## elementary step Mo(CO)2(NO)* + * → Mo(CO)2* + NO* on Mo(321)
r2SCAN+rVV10//rev-vdW-DF2 results
remark: the same calculation in rev-vdW-DF2 missed its lab check; the saddle has no imaginary mode on a rigid slab
E_TS − E_IS, with the adsorbed reactant as initial state: 0.71 eV